DFT results

3R-WS$_{2}$, freestanding sheet, 3 layers
functional: LDA
remark: doubtful
electron affinity χ: 4.0 eV